| Crystal | Space group | Case | Method | Remark | Result |
|---|---|---|---|---|---|
| a free-standing (101) film of 4 cation layers cut from polar orthorhombic (Pca21) ZrO2 | - | polar axis c, bare | r2SCAN on r2SCAN+rVV10 geometries | not checked against measurements; it may have no barrier to the lower form; only metastable | vacuum level at the polarization's positive face minus that at its negative face -0.99 eV |
| (001) silicon with Hf0.5Zr0.5O2 over an interlayer of SiO2 | - | Si atom (bonded to 4 O at 1.62 to 1.75 Å; 2.5 Å from the defect's centre; 1.7 Å into the amorphous SiO2 from the Si/SiO2 interface at the channel's lower face) at an O vacancy (charge +2; 1.7 Å into the amorphous SiO2 from the SiO2/Hf0.5Zr0.5O2 interface nearest the channel's lower face) in a stack | HSE | one small model of the interface | intrinsic-atomic-orbital (IAO) charge of Si (ground state) 1.81 e |
| pre-reaction complex of the gas-phase insertion TaCl5 + SiHCl → Ta(SiHCl2)Cl4 | - | singlet state | PW6B95-D3(BJ)//ωB97X-D3(BJ) | not checked against measurements | enthalpy at 298 K relative to the separated reactants -106.2 kJ/mol |
| slab of hexagonal wurtzite Al0.67Sc0.33N(0001) in contact on both sides with the (0001) surface of short-circuited ruthenium electrodes | - | 10 cation planes thick, ordered alloy with zigzag chains of the rarer cation, hcp Ru strained to fit the film, abrupt single-domain model, at the interface that the polarization points away from | r2SCAN+rVV10 | not checked against measurements | distance from the film's outermost cations to the electrode's first plane 2.56 Å; buckling of the electrode's first plane 0.21 Å; Bader charge of the nearer half of the electrode 2.04 e/nm²; mean Bader charge of the film's outermost N -1.92 e; greatest height of the film's N beyond its outermost cations 0.81 Å |
| thermal MoCl4–Si3H8 ALD cycle for MoSi2 on the Mo/Si-terminated (110) face of tetragonal MoSi2 | - | doses: 10 Pa for 2 s then 100 Pa for 10 s, with 5 s purges | a mean-field microkinetic model on RPBE//rev-vdW-DF2 (worse than guessing on published processes) | this model missed its lab check; self-limited growth; the amount may depend on the film's assumed reach | net Mo growth per cycle (300 °C) 12 atoms/nm²; net Si growth per cycle (300 °C) 24 atoms/nm²; net Mo growth per cycle (400 °C) 13 atoms/nm²; net Si growth per cycle (400 °C) 27 atoms/nm² |
| BiSbTe3 | No. 10 | Sr substituting for Bi (Sr_Bi), ordered alloy, at the chemical-potential limit that minimizes the defect formation energy, μ_Sr = -4.04 eV and μ_Bi = -0.67 eV referenced to the elements | r2SCAN+rVV10 with HSE06 band edges + a hydrogenic model with r2SCAN's band mass | an unsure finite-size correction; not checked against measurements | formation energy with Fermi level at valence band top (charge 0) 0.72 eV |
| 4H-silicon carbide | No. 186 | Zn substituting for Si (Zn_Si), 4H, Si(h) site, neutral charge state, 2 unpaired electrons | PBEsol (partly with r2SCAN force constants) + T-matrix | not checked against measurements; leaves out scattering by the defect's spin or reorientation; rough, as its electronic state depends on the k-points; sensitive to a small gap between the defect's levels | lowest resonant phonon-scattering frequency (sharp or broad, from the scattering phase shifts) 4.6 THz |
| monoclinic HfO2 | P21/c | Ba on Hf's site next to a vacancy of O, charge -3, spin 1/2, on the O site with 3 Hf at a mean 2.08 Å, about C1 symmetry, nucleus: Hf with 6 O at 2.02 to 2.32 Å, 3.25 Å from the atom with the most spin | PBEsol on HSE06 geometries | - | net spin on the atom (in its Voronoi cell) 0.082 electrons |
| a-In-Zn-O (cation ratio In:Zn = 2:1) | - | O atom (bonded to 4 In; 3.40 Å from the defect) at an O vacancy holding one H (charge -1; as H on metal; the missing O was bonded to 3 In; nearest metals In at 1.7 Å, In at 2.3 Å, In at 2.5 Å, In at 3.0 Å and In at 3.0 Å) | r²SCAN | not checked against measurements; a learned potential made the glass; the structure isn't a minimum in HSE06; it may ionize in a larger cell; metals trap two of the electrons, and in HSE06 such forms are almost never as stable as charge +1; without the cell's charged background, about 0.2 eV higher per unit of positive charge; with the core hole its sign may differ | initial-state O 1s binding-energy shift (relative to its element's mean in the defect-free film) 0.20 eV; initial-state O 1s binding-energy shift (relative to the same atom without the defect) -0.22 eV |
| wurtzite AlN | P63mc | Hf on Al's site next to a vacancy of N, charge +1, spin 1/2, about Cs symmetry, nucleus: Hf with 4 N at 2.04 to 2.88 Å, part of the defect and with the most spin | HSE | hardly checked against measurements for such a metal; the orbital term is left out, and may be large; the isotropic part lacks core polarization | principal ¹⁷⁷Hf hyperfine value (smallest in size) -8.16 MHz; principal ¹⁷⁷Hf hyperfine value (middle in size) 12.2 MHz; principal ¹⁷⁷Hf hyperfine value (largest in size) 84.2 MHz |
| rhombohedral molybdenum disulphide | - | Bi substituting for S (Bi_S), 3a site, 3-fold coordinated by Mo, average neighbour distance 2.40 Å, with elemental reservoirs | HSE | not checked against measurements | formation energy with Fermi level in mid gap 2.13 eV; most stable charge with Fermi level in mid gap -1 e; formation energy with Fermi level at valence band top (charge -1) 2.78 eV |
| NH/TiN(111) (1 ML, bulk-continuation N sites) | - | Zr atom (in Cl3Zr; bonded to 3 Cl, and to 3 N of the surface) of the adsorbed product of the step N-H* + ZrCl4 → N-ZrCl3* + HCl, at a coverage of 1.08/nm² | r2SCAN ΔSCF on r2SCAN+rVV10 geometries | not checked against measurements; an idealized termination; the product may have lower forms; less sure for a transition metal in a compound | core-level Zr 3d5/2 binding-energy shift (relative to Zr bonded to 4 Cl in gaseous ZrCl4, after adding the adsorbate-free surface's work function) -5.77 eV; initial-state part of the Zr 3d5/2 shift (relative to Zr bonded to 4 Cl in gaseous ZrCl4, after adding the adsorbate-free surface's work function) -3.14 eV; final-state (screening) part of the Zr 3d5/2 shift (relative to Zr bonded to 4 Cl in gaseous ZrCl4, after adding the adsorbate-free surface's work function) -2.63 eV |
| α-quartz silicon dioxide | No. 154 | Os substituting for Si (Os_Si), charge -1, spin 3/2, about C2 symmetry, nucleus: Si with 4 O at 1.60 to 1.63 Å, 3.01 Å from the atom with the most spin, mean of 2 alike | DD-PBE0 on HSE06 geometries | the isotropic part lacks core polarization | isotropic ²⁹Si hyperfine coupling a -2.79 MHz; axial ²⁹Si hyperfine coupling b (A∥ = a + 2b) -0.76 MHz |
| gas-phase dissociative ionization e⁻ + Cu(thd)2 → Cu(thd)⁺ + thd + 2 e⁻ | - | thd: 2,2,6,6-tetramethyl-3,5-heptanedionato | r2SCAN-D4//ωB97X-D3(BJ) | not checked against measurements | thermochemical threshold energy at 0 K 10.62 eV |
| bare Cu(110) | - | ordered monolayer of the thiol C4H10S (R-SH → RS* + ½ H2, R = butyl) | r2SCAN+rVV10 on rev-vdW-DF2 geometries | this kind of calculation missed its lab check; without the metal adatoms that real thiolates bind | packing density with the lowest energy per molecule (out of 3.72, 4.46 and 5.58) 4.46 molecules/nm² |
| luzonite-type Ga3AlAs4 | - | Hf substituting for Al (Hf_Al), alloy with an ordered atomic arrangement | r2SCAN with HSE06 band edges | this method missed its lab check on levels | zero phonon line (hole capture at charge 0) 1.39 eV; relaxation energy (hole capture at charge 0) 0.06 eV; emission width at 300 K (hole capture at charge 0) 0.14 eV |